{"formula": "monoclinic rubidium copper vanadium oxide Rb2CuVO4", "sg": "P21/c", "xc": "r2SCAN", "E_f [eV per atom]": -2.04}
{"formula": "cubic aluminum antimonide (AlSb)", "sg": "F-43m", "xc": "r2SCAN", "incompressibility [GPa]": 56, "experiment": "bulk modulus 58.2 GPa (zincblende)"}
{"formula": "Ti2P", "sg": "Pnma", "case": "(210) surface", "xc": "r2SCAN", "work function φ [eV]": 3.95}
{"formula": "monoclinic manganese tungsten oxide Mn2WO5", "sg": "P21/c", "xc": "r²SCAN+U", "ρ [g cm⁻³]": 5.94, "energy relative to competing phases [meV/atom]": 17}
{"formula": "NiIn2O5", "sg": "P-1", "xc": "r²SCAN+U", "remark": "the magnetic order is undecided", "maximum atomic magnetic moment μ_max [μB]": 0.78, "μ_0M [T]": 0.00, "magnitude of the spin polarization at the Fermi level [%]": 97, "ferromagnetic stabilization energy relative to the lowest competing magnetic order [meV per magnetic atom]": 1}
{"formula": "triclinic CaCoCrWSe6", "sg": "P1", "xc": "r2SCAN", "remark": "the magnetic order is undecided", "maximum atomic magnetic moment μ_max [μB]": 3.03, "μ_0M [T]": 0.17, "magnitude of the spin polarization at the Fermi level [%]": 15, "ferromagnetic stabilization energy relative to the lowest competing magnetic order [meV per magnetic atom]": -15}
{"formula": "trigonal vanadium nickel silicide V9Ni2Si", "sg": "P-3c1", "xc": "r2SCAN", "net magnetization [Bohr magnetons per atom]": 0.00}
{"formula": "orthorhombic Ge3S5", "sg": "C2221", "xc": "r²SCAN+rVV10", "ρ [g cm⁻³]": 3.34, "energy relative to competing phases [meV/atom]": 9, "cohesive energy E_c [eV per atom]": 3.81}
{"formula": "monoclinic Si3B4", "sg": "P2/m", "xc": "r2SCAN", "V/N [Å3/atom]": 13.0}
{"formula": "rhombohedral lanthanum molybdenum nitride LaMoN3", "sg": "R-3", "xc": "r2SCAN", "E_f [eV per atom]": -0.91}
{"formula": "triclinic nickel gold arsenide NiAu2As2", "sg": "P-1", "xc": "r²SCAN+rVV10", "ρ [g cm⁻³]": 11.95, "energy relative to competing phases [meV/atom]": 28, "cohesive energy E_c [eV per atom]": 3.88, "D(E_F) [per eV per atom]": 0.31}
{"formula": "rhombohedral chromium rhenium carbide Cr2ReC", "sg": "R-3m", "xc": "r2SCAN", "ρ [g cm⁻³]": 11.46, "energy relative to competing phases [meV/atom]": 110, "cohesive energy E_c [eV per atom]": 5.46, "D(E_F) [per eV per atom]": 0.74}
{"formula": "In2VAsSe6", "sg": "Pc", "xc": "r²SCAN+rVV10", "ρ [g cm⁻³]": 5.44, "energy relative to competing phases [meV/atom]": 58, "cohesive energy E_c [eV per atom]": 3.52}
{"formula": "triclinic barium zirconium niobium selenide BaZrNbSe5", "sg": "P1", "xc": "r2SCAN", "E_f [eV per atom]": -1.49}
{"formula": "monoclinic CuNiFeKrS4", "sg": "P21/m", "xc": "r²SCAN+rVV10", "maximum atomic magnetic moment μ_max [μB]": 3.09, "μ_0M [T]": 0.00, "magnitude of the spin polarization at the Fermi level [%]": 0.00, "ferromagnetic stabilization energy relative to the lowest competing magnetic order [meV per magnetic atom]": -79}
{"formula": "cubic nickel phosphide Ni23P6", "sg": "Fm-3m", "xc": "PBEsol", "maximum atomic magnetic moment μ_max [μB]": 0.55, "μ_0M [T]": 0.00, "magnitude of the spin polarization at the Fermi level [%]": 0.00, "ferromagnetic stabilization energy relative to the lowest competing magnetic order [meV per magnetic atom]": -5}
{"formula": "cubic francium rubidium protactinium telluride FrRbPa2Te6", "sg": "Fm-3m", "xc": "HSE06", "calculated band gap [eV]": 0.83}
{"formula": "CuMgMo2N2", "sg": "P63/mmc", "xc": "r2SCAN", "V/N [Å3/atom]": 11.3}
{"formula": "hexagonal BaAgBi intermetallic", "sg": "P63/mmc", "xc": "r²SCAN+rVV10", "net magnetization [Bohr magnetons per atom]": 0.00}
{"formula": "monoclinic calcium iron scandium oxide CaFeScO4", "sg": "P21/c", "xc": "r²SCAN+U", "maximum atomic magnetic moment μ_max [μB]": 3.98, "ferromagnetic stabilization energy relative to the lowest competing magnetic order [meV per magnetic atom]": -52}
{"formula": "Ti3VN4", "sg": "Pm-3m", "case": "double counting: fixed, bands: pbesol, kelvin: 600", "xc": "PBEsol+DMFT at 600 K with a fixed double counting, paramagnetic", "DMFT spectral gap in the paramagnetic state [eV]": 0.0, "DMFT quasiparticle mass enhancement m*/m_b": 1.95, "linear specific-heat coefficient γ (DMFT, per f.u.) [mJ/(mol K²)]": 20.7, "largest long-lived local moment of the paramagnet along a single axis from dynamical mean-field theory [μB]": 1.11, "largest instantaneous local magnetic moment along one axis from DMFT [μB]": 2.00}
{"formula": "orthorhombic iron sulfide Fe4S3", "sg": "Pmma", "xc": "r²SCAN+rVV10", "net magnetization [Bohr magnetons per atom]": 0.00}
{"formula": "tetragonal Y2NiBi4 intermetallic", "sg": "P4/nmm", "xc": "r²SCAN+rVV10", "V/N [Å3/atom]": 26.5}
{"formula": "Cr2Co4P3", "sg": "P-6", "xc": "r2SCAN", "incompressibility [GPa]": 195}
{"formula": "monoclinic NaSrAuHgAs2", "sg": "P21/m", "xc": "r²SCAN+rVV10", "shear modulus G [GPa]": 26, "Young's modulus [GPa]": 64}
{"formula": "Ca3Ru2O7", "sg": "Cmc21", "xc": "PBEsol+DMFT at 600 K", "magnetic-ion contribution to the states at the poorer edge of the DMFT gap (0 if there is no gap or a wide band sets it) [%]": 0.00}
{"formula": "monoclinic MnNi2Bi intermetallic", "sg": "P21/m", "xc": "r²SCAN+rVV10", "remark": "the magnetic order is undecided", "maximum atomic magnetic moment μ_max [μB]": 3.64, "μ_0M [T]": 0.84, "magnitude of the spin polarization at the Fermi level [%]": 7, "ferromagnetic stabilization energy relative to the lowest competing magnetic order [meV per magnetic atom]": 0.0}
{"formula": "rhombohedral cobalt aluminum oxide CoAlO3", "sg": "R-3", "xc": "r²SCANh", "V/N [Å3/atom]": 8.4}
{"formula": "tetragonal tantalum beryllium boride TaBeB", "sg": "P42mc", "xc": "r2SCAN", "shear modulus G [GPa]": 239, "Young's modulus [GPa]": 546}
{"formula": "triclinic yttrium tantalum telluride Y2TaTe5", "sg": "P-1", "xc": "r²SCAN+rVV10", "E_f [eV per atom]": -1.11}
{"formula": "VMoC", "sg": "I41md", "xc": "r2SCAN", "E_f [eV per atom]": -0.23}
{"formula": "3R-niobium diselenide", "xc": "r²SCAN+rVV10", "remark": "the magnetic order is undecided", "net magnetization [Bohr magnetons per atom]": 0.30}